Calculated properties

When trigonal Pt₂HfS₂Se₄ (P3m1) (under biaxial strain of -1.6% in the (0001) plane) is calculated with sX-LDA, the calculated E_gap is 0.51 eV.
We ran r²SCAN on monoclinic InHgAgTe₃ (Cc) (remark: doubtful: the gap is so narrow that the bands may be crossed or inverted) and found that its calculated E_gap is 0.09 eV.
When cubic AlRhRuTi (F4̄3m) (under biaxial strain of +2.4% in the (110) plane) is calculated with HSE06 (remark: doubtful), the calculated E_gap is 0.22 eV.
When triclinic CH₃N₃O₂Se (P1̄) (P = 2 GPa) is calculated with HSE06+D3(BJ), the calculated E_gap is 4.92 eV.
We ran MS1 on Nb2PtCo3 (R-3m) and found that its calculated E_gap is 0.00 eV.
When orthorhombic SbAl₄PAs₄ (Imm2) (P = 8 GPa) is calculated with HSE06, the calculated E_gap is 0.00 eV.
We ran r²SCAN on cubic ZnAu₂Sc (Fm3̄m) and found that its calculated E_gap is 0.00 eV.
When rhombohedral Tl₂SrSe₂O₈ (R3̄m) is calculated with HSE06, the calculated E_gap is 5.52 eV.
We ran OFR2 on tetragonal Ni₂P (P4₂/mnm) and found that its calculated E_gap is 0.00 eV. In the lab, Ni2P (P-62m) shows a band gap of 0 eV (metallic, no gap).
When orthorhombic Ag₄Be₂SiGeS₈ (Amm2) is calculated with HSE06, the calculated E_gap is 2.09 eV.
We ran LAK on RuPd3 (Pm-3m) (on the lattice of FePd3) and found that its calculated E_gap is 0.00 eV.
When tetragonal Ga₂AgPSe₂ (I4̄m2) is calculated with HSE06, the calculated E_gap is 1.33 eV.